Calculated properties

Ir-on-Ir(100) thermal ALD (CpIr(cod) → O3 → H2), doses: 10 Pa for 2 s then 100 Pa for 10 s then 100 Pa for 10 s, with 5 s purges, cod: 1,5-cyclooctadiene; a mean-field microkinetic model on optB88-vdW//rev-vdW-DF2 (worse than guessing on published processes) (remark: this model missed its lab check; the model has no sink for the precursor's carbon, so any that stays limits growth; no sign that the precursor is stable; near this end, the outcome rests on a by-product's vapour pressure, which is very unsure; near this end, etching may be this functional's error); upper temperature limit of the ALD window (scanned from 50 to 400 °C) 375 °C